Crystal  Space group  Case  Theory  Remark  Isotropic hyperfine parameter a for ¹⁷O [MHz]  Anisotropic ¹⁷O hyperfine coupling constant b (A∥ = a + 2b) [MHz]  Oxygen-17 quadrupole coupling constant (QCC) [MHz]  net unpaired spin inside the atomic Voronoi polyhedron [electrons]
alpha-quartz silicon dioxide  P3_221, No. 154  point defect C_O, charge +1, spin 1/2, about C1 symmetry, nucleus: O with 1 C at 1.38 Å and 1 Si at 1.67 Å, 1.38 Å from the atom with the most spin  DD-PBE0 on HSE06 geometries  this charge is never the stable one  -22.4  -24.8  -10.4  0.130